Computed values

- LaFeNi4 (P-6m2): DFT-r2SCAN plasma frequency 3.73 eV, rms Fermi velocity 3.46 ×10⁵ m/s, resistivity times mean free path 14.3 ×10⁻¹⁶ Ω m², lowest plasma frequency 3.48 eV, highest plasma frequency 4.18 eV, resistivity times mean free path along best axis 11.6 ×10⁻¹⁶ Ω m²